At the PBE0-D3(BJ) level, the gas-phase reaction BiMe2F → BiMe2 + F shows a Bi-F distance to the leaving ligand in the reactant of 2.032 Å, a total Wiberg-Mayer bond order to the leaving ligand of 0.59, a relaxed force constant of the bond that breaks of 296 N/m, a Bader charge on the leaving ligand in the reactant of -0.72 e and an electronic dissociation energy to unrelaxed fragments of 425 kJ/mol.